First-principles data

Task: estimate the transition-state theory on rev-vdW-DF2//r2SCAN+rVV10 result for H2 adsorbed on a full inhibitor layer of bis(dimethylamino)dimethylsilane (bound by SiMe2(NMe2)2 + H* → SiC4H12N* + C2H7N; 2.0 per nm²) on β-Si3N4(0001) with 6.0 OH and 6.0 NH per nm² (1.50 nm² cell, gas at 10 Pa) (remark: r2SCAN+rVV10 missed its lab check on layers' densities and losses; the slab has a lower form).
Answer: lg θ_eq for molecular adsorption at 250 °C, with no reactions considered -6.1

Task: estimate the transition-state theory on r2SCAN+rVV10 result for H2 adsorbed on a full inhibitor layer of butylphosphonic acid (bound by BuPO3H2 + OH* → PC4H10O3* + H2O; 3.4 per nm²) on a-SiO2 slab with 4.1 surface OH per nm² (cell footprint 1.45 nm², gas pressure set to 10 Pa) (remark: this method missed its lab check on layers' densities and losses; one patch of a glass that a learned potential made; the slab has a lower form).
Answer: lg θ_eq for molecular adsorption at 250 °C, with no reactions considered -7.9

Task: estimate the transition-state theory on r2SCAN+rVV10 result for bis(2,4-dimethylpentadienyl)ruthenium adsorbed on a full inhibitor layer of acetic acid (bound by AcOH → C2H3O2* + ½ H2; 7.6 per nm²) on clean (0001) surface of ruthenium (cell footprint 1.57 nm², gas pressure set to 10 Pa) (remark: not checked against measurements; with estimated vibrations).
Answer: lg θ_eq for molecular adsorption at 250 °C, with no reactions considered -10.8

Q: What does transition-state theory on rev-vdW-DF2//r2SCAN+rVV10 give for WF6 adsorbed on a full inhibitor layer of bis(dimethylamino)dimethylsilane (bound by SiMe2(NMe2)2 + H* → SiC4H12N* + C2H7N; 1.8 per nm²), less one molecule per cell, on a-Al2O3 slab with 7.2 surface OH per nm² (cell footprint 1.11 nm², gas pressure set to 10 Pa) (remark: not checked against measurements; one patch of a glass that a learned potential made; the slab has a lower form; with estimated vibrations)?
A: The lg θ_eq for molecular adsorption at 400 °C, with no reactions considered is -8.3.

Q: What does transition-state theory on optB88-vdW//r2SCAN+rVV10 give for H2O adsorbed on a full inhibitor layer of butanethiol (bound by BuSH → C4H9* + S* + ½ H2; 2.7 per nm²) on clean (110) surface of tungsten (cell footprint 1.48 nm², gas pressure set to 10 Pa) (remark: r2SCAN+rVV10 missed its lab check on layers' densities and losses; includes a rearrangement of the surface)?
A: The lg θ_eq for molecular adsorption at 250 °C, with no reactions considered is -7.1.

Q: What does transition-state theory on rev-vdW-DF2//r2SCAN+rVV10 give for tricarbonyl(trimethylenemethane)ruthenium adsorbed on a full inhibitor layer of bis(dimethylamino)dimethylsilane (bound by SiMe2(NMe2)2 → SiC6H17N2* + ½ H2; 2.0 per nm²) on clean (110) surface of molybdenum (cell footprint 1.54 nm², gas pressure set to 10 Pa) (remark: not checked against measurements; it binds more strongly between the inhibitors; with estimated vibrations)?
A: The lg θ_eq for molecular adsorption at 250 °C, with no reactions considered is -10.8.

Task: estimate the transition-state theory on r2SCAN+rVV10 result for Hf(NO3)4 adsorbed on a full inhibitor layer of aniline (bound by aniline → C6H6N* + ½ H2; 5.4 per nm²), less one molecule per cell, on clean (111) surface of copper (cell footprint 1.48 nm², gas pressure set to 10 Pa) (remark: not checked against measurements; with estimated vibrations).
Answer: lg θ_eq for molecular adsorption at 250 °C, with no reactions considered -10.3

Task: estimate the transition-state theory on HSE06-D3(BJ)//r2SCAN+rVV10 result for MoF6 adsorbed on 4H-SiC(0001), with one OH on each top Si atom (0.98 nm² cell, gas at 10 Pa) (remark: not checked against measurements; an electron probably moves on adsorption; its electronic state is in doubt; on the hexagonally stacked one of this polytype's two terraces).
Answer: lg θ_eq for molecular adsorption at 250 °C, with no reactions considered -8.9

Q: What does transition-state theory on r2SCAN+rVV10 give for MoO2Cl2 adsorbed on a full inhibitor layer of CF3COOH (bound by CF3COOH → C2O2F3* + ½ H2; 5.6 per nm²), less one molecule per cell, on TiN(100) (clean surface) (cell footprint 1.78 nm², gas pressure set to 10 Pa) (remark: not checked against measurements; with estimated vibrations)?
A: The lg θ_eq for molecular adsorption at 400 °C, with no reactions considered is -0.2.